Simulation summary

Within HSE06 on r2SCAN geometries, an O atom (bonded to 2 In and 2 Zn; 3.56 Å from the defect) at an O vacancy holding two H (charge +2; as one H on metal and a hydroxyl; the missing O was bonded to 2 In and 1 Zn; nearest metals In at 2.0 Å, In at 2.1 Å, Zn at 2.3 Å, In at 3.2 Å and Zn at 3.3 Å) in a-In–Ga–Zn–O with cation ratio In:Ga:Zn = 5:1:3 (remark: such values missed their lab check; a learned potential made the glass) is found to have an electric quadrupole coupling constant C_Q of the O-17 nucleus of -2.44 MHz.